First-principles data

Q: What does HSE06 give for Hf-site In near the a-HfO<sub>2</sub>/a-InGa<sub>3</sub>Zn<sub>2</sub>O<sub>8</sub> interface (2.2 Å from interface 2 in a-HfO<sub>2</sub>, coordinated by 6 O) (remark: one site in one model; a metastable level; involves a charge at which the stack's own anions bond to each other; this method missed its lab check; includes rebonding)?
A: The mass-weighted structural difference between the equilibrium geometries in charge states +1 and 0 is 11.5 amu^½ Å.

Q: What does HSE06 give for interstitial H near the interface of SiO2 on Si(001) (model 2) (1.1 Å into the Si from interface 1, bonded to 2 Si at charge +1, bonded to 1 Si at charge -1) (remark: one site in one model; a metastable level; includes a wider rearrangement of the stack; its depth differs with its charge; this method missed its lab check; includes rebonding)?
A: The mass-weighted structural difference between the equilibrium geometries in charge states 0 and -1 is 6.6 amu^½ Å.

Task: estimate the HSE06 result for Fe<sub>i</sub> in corundum (Al<sub>2</sub>O<sub>3</sub>) (total magnetic moment 3 μB for q = +1 and 2 μB for q = 0).
Answer: generalised configuration coordinate offset ΔQ between the +1 and 0 charge states 1.13 amu^½ Å and ΔR<sub>max</sub> between charge states +1 and 0 0.08 angstrom

Q: What does DD-r2SCAN give for interstitial P in zinc-blende GaP [F-43m] (net spin 0 μB at charge +1 and 1 μB at charge 0, in a metastable form at charge +1)?
A: The generalised configuration coordinate offset ΔQ between the +1 and 0 charge states is 4.46 amu^½ Å and the ΔR<sub>max</sub> between charge states +1 and 0 is 0.35 angstrom.

Q: What does DD-r2SCAN give for Zr on Ga's site next to a vacancy of Ga in β-Ga2O3 [C2/m] (on the Ga site with 4 O neighbours at a mean 1.84 Å and the Ga site with 4 O neighbours at a mean 1.84 Å, net spin 1 μB at charge +1 and 2 μB at charge 0, in a metastable form at charge +1) (remark: it has rearranged away from the named sites; one charge is never the lowest (negative U); may be a broken-symmetry spin state; its two charges lie on unlike sites)?
A: The generalised configuration coordinate offset ΔQ between the +1 and 0 charge states is 2.93 amu^½ Å and the ΔR<sub>max</sub> between charge states +1 and 0 is 0.21 angstrom.

Q: What does HSE06 give for interstitial C near the interface of nitrided SiO2 on 4H-SiC(11-20) (0.1 Å into the amorphous SiO2 from interface 2, bonded to 1 H + 1 N + 1 Si at charge +2, bonded to 1 O + 2 Si at charge -2) (remark: one site in one model; one charge is only metastable; includes a wider rearrangement of the stack; its rebonding leaves an atom further out short of a bond; the defect moves or rebonds away from this site; not converged with the cell's size; this method missed its lab check; includes rebonding)?
A: The mass-weighted structural difference between the equilibrium geometries in charge states 0 and -2 is 21.3 amu^½ Å.

Q: What does HSE06 give for H_i close to the Ge(111)–GeO<sub>2</sub> boundary (depth of 2.2 Å in amorphous GeO<sub>2</sub> from interface 1, 1 O neighbor(s) in charge state +1, 1 O neighbor(s) in charge state -1) (remark: one site in one model; includes a wider rearrangement of the stack; the H stays a proton, with its electrons on the stack's own atoms; this method missed its lab check; includes rebonding)?
A: The mass-weighted structural difference between the equilibrium geometries in charge states +1 and -1 is 28.3 amu^½ Å.

Task: estimate the HSE06 result for interstitial O in the near-interface region of the Al<sub>2</sub>O<sub>3</sub>/GaN(0001) system (3.2 Å into the GaN from interface 1, the Ga face, (0001), of GaN against Al2O3, bonded to 4 Ga at charge +2, bonded to 2 Ga + 1 N at charge 0) (remark: one site in one model; a metastable level; includes a wider rearrangement of the stack; the defect moves or rebonds away from this site; this method missed its lab check; includes rebonding).
Answer: mass-weighted structural difference between the equilibrium geometries in charge states +1 and 0 12.1 amu^½ Å

Q: What does r2SCAN give for a B<sub>Si</sub>-V<sub>N</sub> pair in β-Si<sub>3</sub>N<sub>4</sub> (N site surrounded by 3 Si atoms averaging 1.73 Å away, m<sub>tot</sub>(q = -1) = 1 μB, m<sub>tot</sub>(q = -2) = 0 μB) (remark: one charge is never the lowest (negative U); the pair isn't bound at some charges)?
A: The generalised configuration coordinate offset ΔQ between the -1 and -2 charge states is 5.62 amu^½ Å and the ΔR<sub>max</sub> between charge states -1 and -2 is 0.80 angstrom.

Task: estimate the HSE06 result for an Au<sub>Si</sub>-Cr<sub>i</sub> pair in Si (total magnetic moment 2 μB for q = +1 and 3 μB for q = 0) (remark: may be a broken-symmetry spin state).
Answer: generalised configuration coordinate offset ΔQ between the +1 and 0 charge states 0.92 amu^½ Å and ΔR<sub>max</sub> between charge states +1 and 0 0.05 angstrom

Q: What does r2SCAN give for Tc on Mg's site in MgO [Fm-3m] (net spin 3 μB at charge +2 and 2 μB at charge +1)?
A: The generalised configuration coordinate offset ΔQ between the +2 and +1 charge states is 1.03 amu^½ Å and the ΔR<sub>max</sub> between charge states +2 and +1 is 0.09 angstrom.

Task: estimate the DD-r2SCAN result for a H<sub>i</sub>-O<sub>i</sub> pair in monoclinic HfO<sub>2</sub> [P2<sub>1</sub>/c, No. 14] (M<sub>tot</sub> = 1 μ_B at q = -2, M<sub>tot</sub> = 0 μ_B at q = -3, metastable state at q = -3) (remark: one charge is never the lowest (negative U); the pair isn't bound at some charges).
Answer: generalised configuration coordinate offset ΔQ between the -2 and -3 charge states 9.95 amu^½ Å and ΔR<sub>max</sub> between charge states -2 and -3 1.01 angstrom

Task: estimate the DD-r2SCAN result for Te<sub>O</sub> in bixbyite In<sub>2</sub>O<sub>3</sub> [Ia-3, No. 206] (M<sub>tot</sub> = 0 μ_B at q = +6, M<sub>tot</sub> = 1 μ_B at q = +5, metastable state at q = +6) (remark: it has rearranged away from the named sites; a lower state was found; one charge is never the lowest (negative U); an unsure charge correction).
Answer: generalised configuration coordinate offset ΔQ between the +6 and +5 charge states 7.37 amu^½ Å and ΔR<sub>max</sub> between charge states +6 and +5 0.65 angstrom

Task: estimate the HISS result for a vacancy of O in cubic Sc2O3 [Ia-3] (net spin 0 μB at charge +2 and 1 μB at charge +1).
Answer: generalised configuration coordinate offset ΔQ between the +2 and +1 charge states 2.04 amu^½ Å and ΔR<sub>max</sub> between charge states +2 and +1 0.15 angstrom

Task: estimate the HSE06 result for C on O's site in wurtzite ZnO [P63mc] (net spin 3 μB at charge +1 and 2 μB at charge 0) (remark: one charge is never the lowest (negative U)).
Answer: generalised configuration coordinate offset ΔQ between the +1 and 0 charge states 3.22 amu^½ Å and ΔR<sub>max</sub> between charge states +1 and 0 0.17 angstrom

Q: What does HSE06 give for H_i near the interfaces of the ZrO<sub>2</sub>/SiO<sub>2</sub>/Si(001) stack (0.4 Å into amorphous ZrO<sub>2</sub> from interface 2 = first SiO<sub>2</sub>/ZrO<sub>2</sub> boundary, +1 state bonded to 1 O, -1 state bonded to 2 Zr) (remark: one site in one model; includes a wider rearrangement of the stack; its depth differs with its charge; this method missed its lab check; includes rebonding)?
A: The mass-weighted structural difference between the equilibrium geometries in charge states +1 and -1 is 13.6 amu^½ Å.